Calculated properties

compound; system; theory; remark; result
clean Ru(0001) surface; "N atom (in C2H6N; bonded to 2 C, and to 2 Ru of the surface) of the adsorbed product of the step Ti(NMe2)4 → Ti(NMe2)3* + NMe2*, coverage 0.99 × 10¹⁴ cm⁻²"; r2SCAN ΔSCF on r2SCAN+rVV10 geometries; "its lab check passed, but had no case like this; the product may have lower forms"; core-level N 1s binding energy (from the Fermi level, calibrated to one measured line) 398.42 eV
Si₃N₄(0001) (β phase, NH₂: 6.0 nm⁻², NH: 6.0 nm⁻²); "surface N atom (bonded to 2 H and Si, and to Hf of the adsorbate; donating an H bond to N; 0.1 Å above the adsorbate-free surface's top heavy atom; one of 3 alike) beside the adsorbed product of the step Hf-N-H* + AlCl3 → Hf-N-AlCl2* + HCl (earlier: HfCl4 binds at N-H and loses Cl as HCl, then NH3 replaces the grafted group's Cl with NH2, releasing HCl (three times)), coverage 0.67 × 10¹⁴ cm⁻²"; HSE06 ΔSCF on r2SCAN+rVV10 geometries; "its lab check passed, but had no case like this; the product may have lower forms"; "core-level N 1s binding energy (from the vacuum level of the adsorbate-free surface, calibrated to one measured line) 402.23 eV; core-level N 1s binding-energy shift (relative to the substrate's own line) 1.79 eV"